{"formula": "alpha-beryllium bromide", "case": "neutral vacant Be site, bromine-rich, 30 atoms/cell", "xc": "rev-vdW-DF2", "E_f [eV]": 0.80}
{"formula": "C2 Nb1 Si1", "sg": "R3m, no. 160", "case": "(11-20)-oriented surface, thickness t = 6.4 Å", "xc": "r²SCAN", "EA [eV]": 4.03}
{"formula": "ordered Ga0.75Al0.25As0.5Sb0.5", "sg": "P3m1, no. 156", "xc": "GGA-PBEsol", "N(E) within ~0.4 eV of EF [states/eV per atom]": 0.048}
{"formula": "Al3 Ga2 In1 P6", "sg": "Cm, no. 8", "case": "neutral In-on-Ga antisite defect (site 2 of 2), 36 atoms per supercell, pure elements as reference", "xc": "GGA-PBEsol", "E_f [eV]": 0.52}